compound & symmetry & system & functional & smallest direct quasiparticle gap from G0W0 on top of HSE06, including SOC [eV] & smallest vertical gap relative to the band gap Eg, both from HSE06-based G₀W₀ with spin-orbit effects included [eV] \\
\hline
Al2TeO6 & P42/mnm & start: HSE06 & G0W0 from HSE06 (with r²SCAN's spin-orbit coupling added) & 5.74 & 0.00 \\